Relaxed structures from a DFT study of an O vacancy near the interface of Al2O3 on Al0.25Ga0.75N(0001)

They can include metastable forms and reference structures, such as a clean host or a free molecule. Learned potentials proposed many of the starting structures, and made any amorphous part.

A reaction's end (Al71Ga56H5N75O78, charge +1), relaxed in r2SCAN:
285
Lattice="11.4785 0 0 -0.4415 11.47 0 -0.3357 -0.4538 23.5157" pbc="T T T"
N 3.491 0.897 0.018
N 5.587 3.182 0.028
N 2.546 3.989 0.097
N 10.967 4.791 0.139
N 7.868 5.496 0.073
N 0.805 10.088 0.065
N 0.362 1.681 0.202
N 8.744 2.399 0.167
N 4.717 6.296 0.195
N 6.926 8.597 0.179
N 3.955 9.342 0.237
N 6.542 0.171 0.311
N 1.745 7.081 0.271
N 10.051 7.842 0.326
N 9.118 10.921 0.325
Al 5.184 1.459 0.733
Ga 2.177 2.184 0.739
Ga 7.373 3.724 0.701
Ga 10.489 3.003 0.776
Ga 4.328 4.475 0.767
Ga 1.242 5.254 0.81
Ga 9.586 6.004 0.83
Ga 6.55 6.766 0.779
Al 3.495 7.582 0.839
Ga 2.567 10.62 0.767
Ga 10.958 11.337 0.813
Al 8.291 0.718 0.888
Ga 0.362 8.348 0.86
Ga 8.673 9.091 0.901
Al 5.672 9.841 0.857
N 5.172 1.396 2.666
N 2.155 2.171 2.701
N 10.52 2.97 2.718
N 7.399 3.726 2.687
N 4.318 4.49 2.718
N 6.526 6.798 2.73
N 3.401 7.563 2.724
N 5.662 9.894 2.741
N 2.554 10.671 2.718
N 8.242 0.683 2.761
N 1.249 5.303 2.756
N 9.617 6.013 2.773
N 0.398 8.305 2.794
N 8.726 9.09 2.814
N 10.95 11.371 2.751
Al 6.504 0.184 3.341
Al 3.445 0.933 3.339
Ga 5.639 3.195 3.324
Ga 3.872 9.365 3.349
Ga 0.367 1.695 3.363
Ga 8.736 2.474 3.361
Ga 2.553 3.976 3.35
Ga 10.957 4.748 3.388
Ga 7.833 5.504 3.362
Ga 4.754 6.286 3.35
Al 1.689 7.046 3.377
Ga 10.071 7.809 3.389
Ga 6.952 8.58 3.405
Ga 0.81 10.115 3.399
Ga 9.164 10.89 3.397
N 6.519 0.178 5.239
N 3.406 0.896 5.252
N 0.314 1.72 5.316
N 8.782 2.476 5.315
N 5.644 3.214 5.277
N 2.545 3.975 5.298
N 10.93 4.705 5.343
N 7.81 5.544 5.312
N 4.794 6.314 5.305
N 1.667 7.035 5.273
N 10.036 7.838 5.335
N 3.839 9.386 5.297
N 0.827 10.126 5.341
N 9.171 10.837 5.345
N 6.988 8.561 5.354
Ga 8.283 0.679 5.924
Ga 5.175 1.43 5.903
Ga 2.099 2.19 5.946
Al 10.504 2.957 5.948
Ga 7.413 3.733 5.918
Ga 4.321 4.507 5.891
Ga 9.606 6.025 5.92
Al 6.528 6.805 5.909
Ga 3.43 7.58 5.918
Ga 0.348 8.326 5.937
Al 8.733 9.084 5.93
Ga 5.632 9.867 5.915
Al 2.552 10.631 5.924
Ga 11.389 -0.085 5.961
Ga 1.224 5.255 5.952
N 4.268 4.495 7.831
N 6.529 6.805 7.797
N 8.751 9.094 7.825
N 2.568 10.605 7.824
N -0.058 -0.054 7.917
N 8.283 0.704 7.881
N 5.159 1.446 7.852
N 2.057 2.226 7.923
N 10.494 2.902 7.858
N 7.434 3.699 7.87
N 1.25 5.225 7.926
N 9.615 6.011 7.861
N 3.433 7.622 7.871
N 0.347 8.315 7.885
N 5.583 9.874 7.863
Ga 5.624 3.236 8.441
Ga 4.756 6.296 8.418
Ga 6.96 8.615 8.436
Ga 6.5 0.192 8.498
Ga 3.395 0.92 8.507
Al 0.327 1.686 8.536
Al 8.743 2.447 8.459
Al 2.571 3.969 8.475
Ga 10.903 4.718 8.498
Ga 7.838 5.522 8.464
Ga 1.677 7.053 8.504
Ga 10.057 7.792 8.503
Al 3.854 9.378 8.473
Ga 0.81 10.094 8.533
Ga 9.192 10.882 8.492
N 8.763 2.465 10.344
N 4.761 6.273 10.342
N 5.593 3.272 10.381
N 2.645 3.981 10.387
N 7.807 5.533 10.414
N 6.934 8.691 10.372
N 3.851 9.416 10.375
N 9.21 10.88 10.437
N 6.455 0.203 10.462
N 3.365 0.889 10.478
N 0.295 1.68 10.487
N 10.868 4.694 10.47
N 1.688 7.03 10.481
N 10.06 7.757 10.452
N 0.854 10.046 10.501
Ga 7.394 3.715 10.915
Ga 1.226 5.201 10.875
Ga 5.12 1.513 11.028
Ga 2.08 2.226 11.044
Al 10.444 2.927 11.027
Al 4.369 4.558 10.994
Ga 6.5 6.86 10.952
Ga 3.489 7.596 10.97
Ga 8.743 9.104 10.988
Al 5.597 9.904 10.981
Ga 8.275 0.679 11.054
Ga 0.336 8.26 11.14
Al 2.551 10.605 11.117
Ga -0.067 -0.188 11.168
Ga 9.535 6.006 11.165
H 8.313 0.674 12.586
O 1.141 4.994 12.709
O 6.589 7.321 12.725
O 5.355 9.893 12.727
O 7.312 3.373 12.754
O 4.696 4.743 12.774
O 3.861 7.479 12.779
O 9.051 8.958 12.814
O 4.724 2.015 12.855
O 10.386 2.977 12.856
O 2.598 10.821 12.93
O 1.868 2.417 12.966
O 8.992 6.101 13.003
O 0.227 7.882 13.05
O -0.249 10.696 12.968
Al 8.148 7.642 13.546
Al 5.669 3.38 13.635
Al 0.51 3.543 13.605
Al 8.738 2.855 13.735
Al 5.322 8.271 13.688
Al 3.969 6.036 13.801
Al 0.825 6.375 13.774
Al 4.187 10.704 13.814
Al 10.554 9.189 13.926
Al 3.302 2.15 13.984
Al 1.115 11.167 14.174
O 8.618 1.273 14.588
O -0.379 5.398 14.613
O 2.391 6.155 14.657
O 5.463 0.407 14.838
Al 9.321 5.699 14.784
O 6.948 8.549 14.754
O 0.345 0.833 14.942
O 4.128 3.477 14.896
O 5.089 6.758 14.922
O 4.242 9.287 14.855
O 9.571 7.601 14.98
O 2.991 0.753 15.073
O 6.668 2.913 15.094
O 9.023 3.944 15.053
O 0.738 9.683 15.135
O 9.443 10.184 15.106
Al 10.089 0.438 15.196
O 0.837 3.379 15.338
Al 6.982 1.091 15.431
O 7.515 5.839 15.549
Al 7.969 9.549 15.842
Al 6.496 7.225 16.008
Al 7.492 4.126 16.184
Al -0.116 4.755 16.318
Al 4.429 0.767 16.386
Al 0.46 1.952 16.382
Al 2.354 6.338 16.424
O 7.231 11.025 16.406
Al 4.022 9.013 16.54
Al 4.319 3.817 16.631
O 10.257 1.307 16.707
O 2.506 8.089 16.724
O 9.75 5.699 16.822
Al 0.984 9.103 16.765
O 0.751 6.122 16.92
Al 9.629 7.483 16.88
O 6.093 1.348 17.049
O 7.973 8.182 16.986
O 5.918 4.39 17.246
O 5.3 7.939 17.223
O 3.74 2.255 17.291
O 3.257 5.103 17.317
O 10.803 8.768 17.291
O 3.918 10.643 17.289
O -0.135 3.369 17.521
H 1.308 1.052 17.701
O 8.504 3.701 17.669
Al 7.138 0.315 17.934
Al 9.617 2.373 17.939
O 1.574 9.774 18.369
Al 9.088 5.262 18.541
O 8.491 1.111 18.651
O 9.716 7.142 18.87
Al 5.069 7.576 18.946
Al 10.247 9.16 18.972
Al 1.512 -0.17 19.142
Al 3.521 2.3 19.075
Al 5.949 4.578 19.051
O 5.867 10.726 19.085
O -0.636 10.902 19.147
O 2.144 3.501 19.224
Al 2.92 5.215 19.229
O 8.672 10.028 19.216
Al 4.038 10.553 19.179
Al 0.281 3.392 19.332
O 4.664 5.903 19.309
O 3.734 8.712 19.27
O 3.26 0.527 19.351
O 10.636 2.016 19.428
O 10.661 4.85 19.427
O 1.684 6.537 19.38
Al 1.942 8.335 19.537
Al 9.846 0.37 19.556
O 4.966 3.184 19.613
O 7.564 5.144 19.58
Al -0.189 6.566 19.682
Al 7.085 9.625 19.72
O 6.495 8.023 19.801
O 0.118 8.416 19.953
O 1.558 -0.36 21.031
O 3.072 5.008 21.149
O 3.926 10.559 21.14
O 0.545 3.55 21.203
O 9.331 0.528 21.29
O 6.757 1.954 21.263
O 3.414 2.176 21.313
O 10.801 6.265 21.445
O 2.042 8.579 21.35
Al 5.32 2.868 21.511
O 8.959 3.762 21.469
O 5.83 4.698 21.459
Al 7.619 5.061 21.534
O 7.219 9.696 21.492
Al 3.14 0.363 21.607
O 8.018 6.855 21.605
O 4.819 7.566 21.585
O 10.016 9.188 21.614
Al 0.459 9.489 21.645
Al 2.242 3.546 21.736
Al 8.374 2.03 21.795
Al 10.602 4.461 21.766
Al 4.479 5.816 21.845
Al 6.624 8.002 21.753
Al 3.667 8.931 21.888
Al 9.629 7.452 22.018
Al 8.745 10.393 22.025
H 0.011 1.206 22.696
H 6.25 -0.291 22.802
H 1.371 6.651 22.766

A reaction's end (Al71Ga56H5N75O78, charge +1), relaxed in r2SCAN:
285
Lattice="11.4785 0 0 -0.4415 11.47 0 -0.3357 -0.4538 23.5157" pbc="T T T"
N 5.579 3.189 0.021
N 0.8 10.108 0.046
N 2.539 4.001 0.097
N 10.963 4.8 0.127
N 7.861 5.501 0.074
N 0.352 1.69 0.198
N 8.734 2.407 0.179
N 4.714 6.301 0.197
N 6.921 8.595 0.187
N 3.947 9.344 0.242
N 6.535 0.173 0.309
N 1.741 7.091 0.27
N 10.049 7.847 0.328
N 9.109 10.922 0.347
Al 5.167 1.461 0.71
Ga 2.174 2.189 0.722
Ga 7.359 3.731 0.705
Ga 10.485 3.014 0.775
Ga 4.321 4.478 0.765
Ga 1.236 5.263 0.807
Ga 9.583 6.006 0.827
Ga 6.544 6.766 0.786
Al 3.49 7.585 0.843
Ga 2.562 10.634 0.753
Ga 10.954 11.346 0.813
Al 8.28 0.724 0.895
Ga 0.362 8.364 0.851
Ga 8.668 9.088 0.912
Al 5.665 9.844 0.859
N 5.165 1.399 2.654
N 2.151 2.174 2.691
N 10.516 2.975 2.717
N 7.394 3.731 2.69
N 4.314 4.494 2.717
N 6.522 6.801 2.736
N 3.398 7.566 2.727
N 5.658 9.897 2.742
N 2.55 10.677 2.71
N 8.235 0.687 2.767
N 1.244 5.309 2.754
N 9.614 6.017 2.772
N 0.396 8.313 2.788
N 8.723 9.091 2.822
N 10.947 11.376 2.751
Al 6.496 0.188 3.34
Al 3.441 0.938 3.333
Ga 5.633 3.196 3.32
Ga 2.549 3.979 3.345
Ga 3.867 9.37 3.346
Ga 0.366 1.7 3.36
Ga 8.732 2.479 3.361
Ga 10.955 4.752 3.388
Ga 7.831 5.507 3.364
Ga 4.75 6.288 3.352
Al 1.685 7.051 3.374
Ga 10.072 7.811 3.388
Ga 6.947 8.583 3.409
Ga 0.808 10.121 3.397
Ga 9.161 10.894 3.397
N 6.516 0.181 5.238
N 3.404 0.898 5.248
N 0.313 1.723 5.314
N 8.782 2.478 5.315
N 5.642 3.215 5.275
N 2.543 3.977 5.294
N 10.929 4.707 5.343
N 7.81 5.546 5.313
N 4.793 6.316 5.307
N 1.665 7.037 5.271
N 10.036 7.84 5.335
N 3.838 9.389 5.296
N 0.826 10.128 5.341
N 9.17 10.84 5.346
N 6.986 8.563 5.357
Ga 8.281 0.681 5.924
Ga 5.174 1.431 5.903
Ga 2.099 2.192 5.944
Al 10.504 2.959 5.947
Ga 7.412 3.734 5.917
Ga 4.319 4.508 5.889
Ga 1.224 5.257 5.95
Ga 9.606 6.027 5.92
Al 6.528 6.807 5.91
Ga 3.429 7.583 5.916
Ga 0.349 8.328 5.937
Al 8.733 9.087 5.93
Ga 5.63 9.87 5.915
Al 2.551 10.634 5.923
Ga 11.388 -0.082 5.96
N 4.27 4.495 7.83
N 6.531 6.806 7.797
N 8.753 9.096 7.826
N 2.57 10.606 7.823
N -0.057 -0.054 7.918
N 8.284 0.705 7.883
N 5.161 1.445 7.854
N 2.059 2.226 7.921
N 10.497 2.902 7.857
N 7.437 3.698 7.869
N 1.253 5.225 7.925
N 9.618 6.011 7.861
N 3.433 7.623 7.87
N 0.35 8.314 7.885
N 5.584 9.875 7.865
Ga 5.627 3.236 8.44
Ga 4.757 6.296 8.414
Ga 6.962 8.616 8.436
Ga 6.503 0.192 8.502
Ga 3.397 0.92 8.507
Al 0.331 1.687 8.535
Al 8.747 2.448 8.46
Al 2.573 3.968 8.475
Ga 10.908 4.718 8.498
Ga 7.839 5.521 8.461
Ga 1.679 7.051 8.505
Ga 10.059 7.792 8.501
Al 3.856 9.378 8.473
Ga 0.812 10.094 8.531
Ga 9.193 10.883 8.494
N 8.772 2.465 10.345
N 4.765 6.273 10.337
N 5.601 3.27 10.38
N 2.651 3.977 10.387
N 7.811 5.532 10.411
N 6.938 8.69 10.372
N 3.856 9.413 10.375
N 9.21 10.881 10.443
N 6.463 0.203 10.47
N 3.371 0.887 10.479
N 0.302 1.679 10.487
N 10.875 4.691 10.471
N 1.692 7.024 10.483
N 10.063 7.757 10.45
N 0.857 10.043 10.498
Ga 7.402 3.714 10.915
Ga 1.232 5.194 10.885
Ga 6.503 6.857 10.948
Ga 5.124 1.513 11.029
Ga 2.085 2.225 11.049
Al 10.455 2.926 11.035
Al 4.376 4.558 10.988
Ga 3.493 7.593 10.97
Ga 8.746 9.102 10.988
Al 5.601 9.902 10.983
Ga 8.281 0.685 11.061
Ga 0.341 8.255 11.137
Al 2.555 10.602 11.115
Ga -0.061 -0.187 11.163
Ga 9.541 6.002 11.155
H 8.328 0.713 12.599
O 1.148 4.97 12.718
O 6.595 7.314 12.723
O 5.359 9.884 12.729
O 7.329 3.368 12.754
O 4.71 4.747 12.763
O 3.865 7.47 12.779
O 9.058 8.949 12.816
O 4.734 2.02 12.854
O 10.4 2.964 12.864
O 2.604 10.811 12.926
O 1.877 2.407 12.973
O 9.001 6.086 12.993
O 0.229 7.868 13.048
O -0.244 10.699 12.962
Al 8.156 7.627 13.54
Al 5.681 3.385 13.627
Al 0.522 3.52 13.646
Al 8.755 2.838 13.734
Al 5.323 8.261 13.686
Al 3.968 6.024 13.802
Al 0.824 6.356 13.772
Al 4.191 10.699 13.818
Al 10.571 9.191 13.913
Al 3.316 2.159 13.984
Al 1.125 11.174 14.162
O -0.367 5.359 14.619
O 8.662 1.285 14.652
O 2.387 6.159 14.658
O 5.482 0.401 14.83
Al 9.332 5.674 14.762
O 6.959 8.532 14.756
O 0.369 0.841 14.942
O 4.136 3.504 14.881
O 5.094 6.747 14.918
O 4.247 9.279 14.858
O 9.585 7.571 14.965
O 3.018 0.749 15.057
O 6.673 2.908 15.088
O 9.029 3.931 15.052
O 0.737 9.683 15.117
O 9.456 10.175 15.104
Al 10.136 0.43 15.214
Al 6.991 1.09 15.431
O 0.861 3.339 15.384
O 7.53 5.835 15.541
Al 7.974 9.544 15.83
Al 6.494 7.209 16.001
Al 7.498 4.118 16.181
Al -0.109 4.698 16.324
Al 4.435 0.771 16.381
Al 2.34 6.338 16.425
O 7.226 11.007 16.404
Al 0.617 1.857 16.494
Al 4.024 9.012 16.546
Al 4.33 3.845 16.618
O 2.497 8.093 16.724
O 10.35 1.125 16.826
O 9.749 5.676 16.839
Al 9.641 7.454 16.826
Al 0.994 9.131 16.754
O 0.75 6.067 16.938
O 6.099 1.35 17.04
O 8.01 8.192 16.991
O 5.931 4.408 17.239
O 5.313 7.938 17.219
O 3.765 2.279 17.263
O 3.281 5.134 17.31
O 10.81 8.742 17.267
O 3.944 10.646 17.288
O -0.2 3.32 17.53
O 8.504 3.657 17.657
H 11.03 -0.138 17.93
Al 7.117 0.297 17.918
Al 9.635 2.338 17.923
O 1.563 9.827 18.345
Al 9.098 5.213 18.539
O 8.467 1.083 18.639
O -0.699 10.978 18.844
Al 1.581 0.019 18.946
O 9.731 7.15 18.885
Al 5.071 7.585 18.945
Al 10.18 9.02 18.939
Al 3.493 2.323 19.036
Al 5.944 4.585 19.049
O 5.892 10.709 19.091
O 2.145 3.565 19.211
Al 2.916 5.252 19.228
O 3.735 8.726 19.248
Al 4.071 10.557 19.191
Al 0.29 3.34 19.33
O 4.666 5.917 19.311
O 8.713 10.018 19.307
O 3.388 0.544 19.39
O 10.675 4.84 19.439
O 1.685 6.59 19.375
O 10.558 2.022 19.482
Al 1.933 8.399 19.516
Al 9.765 0.401 19.619
O 4.948 3.201 19.601
O 7.572 5.136 19.57
Al -0.166 6.56 19.684
Al 7.093 9.617 19.744
O 6.503 8.018 19.803
O 0.102 8.476 19.935
O 1.494 -0.326 20.905
O 0.544 3.529 21.202
O 3.055 5.041 21.156
O 3.926 10.547 21.15
O 9.309 0.521 21.333
O 6.751 1.969 21.256
O 3.399 2.203 21.315
O 2.031 8.614 21.335
O 10.816 6.279 21.441
Al 3.115 0.373 21.523
Al 5.3 2.873 21.492
O 8.953 3.772 21.476
O 5.825 4.709 21.451
Al 7.614 5.064 21.535
O 7.204 9.692 21.512
O 8.022 6.858 21.605
O 4.813 7.575 21.585
O 10.012 9.198 21.627
Al 0.457 9.529 21.615
Al 2.239 3.564 21.735
Al 10.606 4.463 21.746
Al 8.357 2.052 21.817
Al 4.473 5.824 21.847
Al 6.617 7.996 21.768
Al 3.656 8.935 21.897
Al 9.635 7.455 22.022
Al 8.729 10.377 22.056
H 0.002 1.217 22.692
H 6.244 -0.296 22.8
H 1.37 6.658 22.764
N 3.138 0.447 23.491

A reaction's end (Al71Ga56H5N75O78, charge +1), relaxed in HSE06:
285
Lattice="11.4785 0 0 -0.4415 11.47 0 -0.3357 -0.4538 23.5157" pbc="T T T"
N 3.491 0.896 0.019
N 5.585 3.184 0.034
N 2.545 3.988 0.096
N 10.968 4.791 0.142
N 7.866 5.496 0.079
N 0.805 10.087 0.07
N 0.363 1.68 0.211
N 8.745 2.399 0.174
N 4.716 6.295 0.198
N 6.925 8.597 0.184
N 3.954 9.343 0.239
N 6.541 0.17 0.318
N 1.744 7.081 0.279
N 10.051 7.842 0.328
N 9.119 10.921 0.326
Al 5.183 1.459 0.735
Ga 2.179 2.184 0.741
Ga 7.371 3.722 0.704
Ga 10.491 3.002 0.781
Ga 4.325 4.475 0.768
Ga 1.244 5.255 0.811
Ga 9.586 6.004 0.83
Ga 6.548 6.766 0.781
Al 3.495 7.582 0.844
Ga 2.568 10.621 0.768
Ga 10.958 11.337 0.817
Al 8.291 0.717 0.892
Ga 0.362 8.348 0.864
Ga 8.672 9.092 0.901
Al 5.671 9.84 0.861
N 5.171 1.397 2.669
N 2.155 2.172 2.704
N 10.52 2.97 2.722
N 7.398 3.726 2.69
N 4.317 4.491 2.72
N 6.525 6.799 2.732
N 3.402 7.565 2.728
N 5.66 9.893 2.744
N 2.553 10.671 2.72
N 8.243 0.682 2.765
N 1.249 5.301 2.758
N 9.617 6.014 2.774
N 0.396 8.306 2.798
N 8.726 9.089 2.815
N 10.949 11.37 2.754
Al 6.503 0.183 3.34
Al 3.444 0.932 3.34
Ga 5.639 3.196 3.324
Ga 0.367 1.695 3.365
Ga 8.735 2.474 3.361
Ga 2.554 3.977 3.353
Ga 10.957 4.748 3.389
Ga 7.832 5.505 3.362
Ga 4.754 6.287 3.351
Al 1.688 7.046 3.378
Ga 10.07 7.808 3.39
Ga 6.953 8.579 3.406
Ga 3.871 9.367 3.35
Ga 0.811 10.116 3.401
Ga 9.164 10.887 3.398
N 6.519 0.179 5.239
N 3.404 0.897 5.253
N 0.313 1.72 5.317
N 8.781 2.477 5.315
N 5.643 3.215 5.277
N 2.545 3.976 5.299
N 10.929 4.707 5.344
N 7.809 5.544 5.312
N 4.793 6.314 5.306
N 1.667 7.035 5.274
N 10.036 7.839 5.335
N 3.839 9.386 5.298
N 0.826 10.127 5.343
N 9.172 10.838 5.347
N 6.987 8.562 5.354
Ga 8.284 0.679 5.923
Ga 5.175 1.43 5.9
Ga 2.097 2.192 5.947
Al 10.503 2.957 5.946
Ga 7.412 3.734 5.917
Ga 4.32 4.508 5.892
Ga 9.604 6.026 5.921
Al 6.528 6.806 5.909
Ga 3.43 7.582 5.917
Ga 0.349 8.327 5.936
Al 8.733 9.084 5.93
Ga 5.631 9.868 5.913
Al 2.552 10.631 5.923
Ga 11.389 -0.083 5.962
Ga 1.224 5.254 5.951
N 4.267 4.497 7.831
N 6.528 6.805 7.797
N 8.75 9.097 7.825
N 2.567 10.607 7.823
N -0.058 -0.053 7.917
N 8.281 0.705 7.88
N 5.158 1.447 7.85
N 2.057 2.227 7.923
N 10.494 2.904 7.856
N 7.431 3.701 7.868
N 1.249 5.227 7.926
N 9.614 6.012 7.86
N 3.432 7.622 7.871
N 0.348 8.316 7.884
N 5.583 9.876 7.861
Ga 5.621 3.237 8.439
Ga 4.755 6.296 8.417
Ga 6.958 8.617 8.432
Ga 6.498 0.193 8.496
Ga 3.395 0.92 8.504
Al 0.326 1.689 8.534
Al 8.742 2.45 8.452
Al 2.569 3.971 8.475
Ga 10.903 4.719 8.496
Ga 7.838 5.523 8.462
Ga 1.677 7.054 8.504
Ga 10.057 7.793 8.499
Al 3.855 9.379 8.469
Ga 0.811 10.095 8.531
Ga 9.192 10.885 8.489
N 8.761 2.472 10.335
N 4.762 6.274 10.341
N 5.591 3.272 10.379
N 2.643 3.982 10.387
N 7.805 5.536 10.412
N 10.059 7.76 10.448
N 6.934 8.694 10.367
N 3.849 9.416 10.371
N 9.211 10.882 10.435
N 6.455 0.206 10.46
N 3.365 0.891 10.474
N 0.295 1.681 10.486
N 10.866 4.698 10.466
N 1.688 7.03 10.48
N 0.854 10.046 10.498
Ga 7.392 3.718 10.912
Ga 1.223 5.202 10.876
Ga 6.5 6.864 10.95
Ga 8.278 0.686 11.042
Ga 5.119 1.514 11.023
Ga 2.08 2.227 11.041
Al 10.442 2.931 11.019
Al 4.369 4.558 10.993
Ga 3.489 7.597 10.965
Ga 8.743 9.107 10.984
Al 5.594 9.906 10.976
Ga 0.336 8.259 11.139
Al 2.551 10.608 11.113
Ga -0.065 -0.187 11.164
Ga 9.532 6.01 11.161
H 8.326 0.708 12.579
O 7.308 3.374 12.75
O 1.123 4.989 12.71
O 6.594 7.335 12.72
O 5.346 9.897 12.722
O 4.727 2.013 12.85
O 10.382 2.977 12.849
O 4.691 4.74 12.777
O 3.868 7.481 12.773
O 9.057 8.96 12.809
O 2.598 10.824 12.926
O 1.875 2.417 12.966
O 8.991 6.111 13
O 0.23 7.88 13.048
O -0.242 10.698 12.965
Al 8.151 7.649 13.544
Al 5.668 3.375 13.635
Al 0.508 3.53 13.597
Al 8.731 2.856 13.733
Al 5.324 8.277 13.683
Al 3.975 6.045 13.796
Al 0.821 6.372 13.775
Al 4.182 10.705 13.814
Al 10.559 9.194 13.92
Al 3.311 2.138 13.981
Al 1.113 11.163 14.176
O 8.621 1.274 14.585
O -0.386 5.418 14.621
O 2.395 6.153 14.649
O 6.951 8.554 14.75
O 5.465 0.408 14.834
Al 9.315 5.708 14.78
O 0.348 0.83 14.947
O 4.136 3.458 14.901
O 5.094 6.769 14.914
O 4.246 9.29 14.854
O 9.018 3.953 15.044
O 9.557 7.606 14.982
O 2.998 0.742 15.068
O 6.677 2.912 15.089
O 0.734 9.679 15.135
O 9.449 10.188 15.098
Al 10.09 0.44 15.195
O 0.808 3.379 15.331
Al 6.986 1.088 15.425
O 7.513 5.843 15.559
Al 7.98 9.545 15.831
Al 6.499 7.234 16.001
Al 7.497 4.128 16.183
Al -0.125 4.758 16.314
Al 4.437 0.76 16.384
Al 0.452 1.956 16.38
Al 2.355 6.328 16.418
O 7.243 11.023 16.394
Al 4.021 9.008 16.537
Al 4.325 3.805 16.635
O 10.256 1.313 16.701
O 2.505 8.084 16.715
O 9.747 5.7 16.827
Al 0.981 9.093 16.762
O 0.757 6.111 16.917
Al 9.622 7.481 16.882
O 6.101 1.334 17.041
O 7.972 8.188 16.983
O 5.298 7.935 17.222
O 3.75 2.244 17.298
O 5.921 4.377 17.251
O 3.263 5.096 17.314
O 10.802 8.761 17.293
O 3.92 10.637 17.289
O -0.134 3.371 17.522
H 1.306 1.058 17.705
O 8.509 3.7 17.667
Al 7.147 0.302 17.922
Al 9.619 2.372 17.939
O 1.57 9.763 18.367
Al 9.089 5.255 18.543
O 8.497 1.1 18.642
O 9.718 7.14 18.871
Al 5.068 7.577 18.946
Al 10.253 9.159 18.974
Al 1.515 -0.183 19.148
Al 3.52 2.296 19.08
Al 5.948 4.576 19.054
O 5.872 10.72 19.079
O 2.145 3.499 19.23
Al 2.922 5.213 19.227
O 8.678 10.024 19.231
Al 4.04 10.548 19.176
O -0.634 10.901 19.151
Al 0.279 3.392 19.332
O 4.665 5.903 19.305
O 3.731 8.709 19.27
O 3.259 0.52 19.354
O 10.632 2.017 19.426
O 10.659 4.848 19.432
O 1.682 6.535 19.38
Al 1.939 8.332 19.539
Al 9.847 0.369 19.558
O 4.961 3.187 19.62
O 7.564 5.136 19.583
Al -0.193 6.564 19.683
Al 7.088 9.625 19.726
O 6.487 8.028 19.807
O 0.117 8.413 19.96
O 1.562 -0.369 21.032
O 3.076 5.006 21.148
O 3.925 10.554 21.137
O 0.546 3.553 21.202
O 9.326 0.529 21.29
O 6.758 1.968 21.273
O 3.413 2.171 21.313
O 10.794 6.264 21.445
O 2.042 8.575 21.351
Al 5.319 2.873 21.516
O 8.96 3.763 21.48
O 5.829 4.701 21.464
Al 7.618 5.058 21.539
O 7.222 9.692 21.496
Al 3.143 0.357 21.604
O 8.014 6.854 21.61
O 4.818 7.565 21.591
O 10.019 9.186 21.622
Al 0.461 9.486 21.649
Al 2.244 3.546 21.732
Al 8.373 2.032 21.804
Al 10.601 4.461 21.768
Al 4.478 5.815 21.849
Al 6.622 8.001 21.758
Al 3.666 8.929 21.888
Al 9.626 7.451 22.02
Al 8.746 10.392 22.024
H 0.01 1.205 22.708
H 6.251 -0.295 22.811
H 1.376 6.654 22.777
